## SiSeBr2 [C2/m]
DFT (LDA) results
density of states within about 0.2 eV of the Fermi level: 0.278 states/eV per atom

## ferruccite (sodium borofluoride)
DFT-r2SCAN results
electron effective mass: 0.63 electron masses

## Sc2Ge2Te5 [P3m1], P3m1 order with 36% unlike pairs
rev-vdW-DF2 results
density: 5.624 g/cm³
mean distance to the nearest neighbour: 2.858 Å
lattice constant a: 4.095 Å
lattice constant c: 35.51 Å

## layered LiCoO2 [R-3m]
MACE-MPA-0+D3(BJ) (machine-learned potential) results
bulk modulus: 174 GPa
experimental value: bulk modulus = 149 GPa